Computed values

| Compound | Symmetry | Functional | Result |
|---|---|---|---|
| C12H14I2N2 | P21/c | r2SCAN+rVV10 | electrons per atom (filled shells, I 5p) 5.7; band centre from the valence band top (filled shells, I 5p) -0.32 eV |
| Ta4AlB10 | P6/mmm | r²SCAN | electrons per atom (filled shells, Ta 5d) 3.9; band centre from the Fermi level (filled shells, Ta 5d) -4.89 eV; electrons per atom (filled shells, Al 3p) 1.4; band centre from the Fermi level (filled shells, Al 3p) -9.02 eV; electrons per atom (filled shells, B 2p) 2.6; band centre from the Fermi level (filled shells, B 2p) -6.61 eV |
| ZrTi3Se6 | R-3 | r²SCAN | electrons per atom (filled shells, Zr 4d) 2.8; electrons per atom (filled shells, Ti 3d) 2.8; band centre from the Fermi level (filled shells, Ti 3d) -2.64 eV; electrons per atom (filled shells, Se 4p) 4.6; band centre from the Fermi level (filled shells, Se 4p) -3.89 eV |
| Ti6MoIn5 | C2/m | r²SCAN | electrons per atom (filled shells, In 5p) 2.5; band centre from the Fermi level (filled shells, In 5p) -2.98 eV |
| Na2K2IO6 | C2/m | r²SCAN | electrons per atom (filled shells, K 3p) 6.0; band centre from the valence band top (filled shells, K 3p) -11.96 eV; electrons per atom (filled shells, I 5p) 1.4; band centre from the valence band top (filled shells, I 5p) -5.46 eV; electrons per atom (filled shells, O 2p) 5.0; band centre from the valence band top (filled shells, O 2p) -1.86 eV |
| Cu10MgSr | Pmmm | r²SCAN | electrons per atom (filled shells, Cu 3d) 9.8; band centre from the Fermi level (filled shells, Cu 3d) -3.11 eV |
| Al4Ir2RhLa | R-3m | r²SCAN | electrons per atom (filled shells, La 5d) 2.2; band centre from the Fermi level (filled shells, La 5d) -1.76 eV; electrons per atom (filled shells, La 4f) 0.1; band centre from the Fermi level (filled shells, La 4f) -1.43 eV; electrons per atom (filled shells, Rh 4d) 8.5; band centre from the Fermi level (filled shells, Rh 4d) -3.33 eV |
| Nb2GdK3O8 | P-3m1 | r²SCAN | electrons per atom (filled shells, K 3p) 6.0; band centre from the valence band top (filled shells, K 3p) -11.51 eV; electrons per atom (filled shells, Gd 5d) 1.2; band centre from the valence band top (filled shells, Gd 5d) -2.29 eV; electrons per atom (filled shells, Gd 4f) 7.1; band centre from the valence band top (filled shells, Gd 4f) -1.67 eV |
| InHo3N | Pm-3m | r²SCAN | electrons per atom (filled shells, N 2p) 4.1; band centre from the Fermi level (filled shells, N 2p) -4.10 eV |
| CuEr2Ge4O12 | P-1 | r2SCAN+U | electrons per atom (filled shells, Ge 4p) 1.0; band centre from the valence band top (filled shells, Ge 4p) -4.25 eV; electrons per atom (filled shells, O 2p) 5.0; band centre from the valence band top (filled shells, O 2p) -2.50 eV |
| AlZnKF6 | Pnma | r²SCAN | electrons per atom (filled shells, F 2p) 5.7; band centre from the valence band top (filled shells, F 2p) -2.81 eV |
| C18H34N4O10U | P-1 | r2SCAN+rVV10 | electrons per atom (filled shells, N 2p) 2.6; band centre from the valence band top (filled shells, N 2p) -6.05 eV; electrons per atom (filled shells, H 1s) 0.7; band centre from the valence band top (filled shells, H 1s) -4.40 eV; electrons per atom (filled shells, U 6d) 1.7; band centre from the valence band top (filled shells, U 6d) -4.06 eV |
| AlLa3C3 | Pmma | r2SCAN+rVV10 | electrons per atom (filled shells, C 2p) 3.1; band centre from the Fermi level (filled shells, C 2p) -3.47 eV |
| La12Ni6Bi | Im-3 | r²SCAN | electrons per atom (filled shells, La 5d) 2.3; band centre from the Fermi level (filled shells, La 5d) -1.62 eV; electrons per atom (filled shells, La 4f) 0.2; band centre from the Fermi level (filled shells, La 4f) -1.48 eV; electrons per atom (filled shells, Ni 3d) 8.8; band centre from the Fermi level (filled shells, Ni 3d) -2.14 eV |
| Pd9Hf2Sb | P4/mmm | r²SCAN | electrons per atom (filled shells, Sb 5p) 3.2; band centre from the Fermi level (filled shells, Sb 5p) -4.65 eV |
| SnMgLa2O6 | R-3 | r²SCAN | electrons per atom (filled shells, La 5d) 1.2; band centre from the valence band top (filled shells, La 5d) -2.08 eV; electrons per atom (filled shells, La 4f) 0.2; band centre from the valence band top (filled shells, La 4f) -1.33 eV; electrons per atom (filled shells, Sn 5s) 0.6; band centre from the valence band top (filled shells, Sn 5s) -5.96 eV |